DFT results

[r2SCAN] SrCu2RhN3 (space group Cmc2_1, No. 36): magnetization M = 0.00 Bohr magnetons per atom
[r2SCAN] (001) LiLu(NO3)4 surface (space group P1, No. 1): surface energy σ = 0.13 J m-2